First-principles data

| formula | space group | system | method | remark | result |
|---|---|---|---|---|---|
| InGaAlP3 | Imm2 | (001) biaxial strain, ε∥ = +2%, ε⊥ = 0 | PBE | without LO-TO splitting | highest zone-center phonon 397 cm⁻¹ |
| B2 W0.5Mo0.5 | Pm-3m | (001) biaxial strain, ε∥ = +1.5%, ε⊥ = 0 | PBE | without LO-TO splitting | highest zone-center phonon 171 cm⁻¹ |
| Sc2InGaN4 | C2 | - | PBE | - | density 5.947 g/cm³; mean distance to the nearest neighbour 2.216 Å; lattice constant a 6.391 Å; lattice constant b 12.82 Å; lattice constant c 5.511 Å; β of the conventional cell 125.1 ° |
| In2Se | I4/mmm | - | SevenNet-l3i5 (machine-learned potential) | doubtful: it relaxed to a cell whose proportions differ from the given one's by over 8% | lowest optical phonon at the zone centre (negative if imaginary) 62.66 cm⁻¹ |
| zinc-blende InP | - | +1.5% [110] uniaxial strain | PET-MAD-S 1.6 (machine-learned potential) | - | energy relative to the unstrained cell 1.213 meV/atom; uniaxial stress, positive in tension 1.105 GPa |
| t-ZrO2 | - | +4.5% shear deformation between [001] and [100] | AM05 | doubtful | hole mass (harmonic mean over directions) 1.645 m_e |
| ordered In0.75Ga0.25Sb | P3m1 | - | RPBE+D3 | - | calculated band gap 0.00 eV |
| CuFeSeTe | R3m | - | PBEsol | - | magnetic moment 0.67 μB per atom |